Simulation summary

- cluster of 5 tantalum atoms on adsorbate-free CoSi2(111) whose surface is a Si-Co-Si trilayer, lowest heaped or upright form: r2SCAN+rVV10 shortest Ta-Ta distance within the cluster 2.64 Å, shortest distance to a surface Si atom 2.49 Å, net Bader charge on the cluster 2.96 e, net Hirshfeld spin moment on the cluster 0.1 μB, adhesion energy against the free cluster frozen in this shape (positive if bound) 18.36 eV
- 5-atom tantalum cluster supported on bare β-Si3N4(0001), lowest heaped or upright form: r2SCAN+rVV10 (remark: an atom lies within the surface; the surface is metastable, as it has a lower form) shortest Ta-Ta distance within the cluster 2.47 Å, shortest distance to a surface N atom 2.12 Å, net Bader charge on the cluster 3.42 e, net Hirshfeld spin moment on the cluster 2.8 μB, adhesion energy against the free cluster frozen in this shape (positive if bound) 15.68 eV
- a 6-atom Ta cluster on Rh(111), lowest heaped or upright form: PBEsol shortest Ta-Ta distance within the cluster 2.59 Å, shortest distance to a surface Rh atom 2.38 Å, net Bader charge on the cluster 3.41 e, net Hirshfeld spin moment on the cluster 0.0 μB, adhesion energy against the free cluster frozen in this shape (positive if bound) 25.08 eV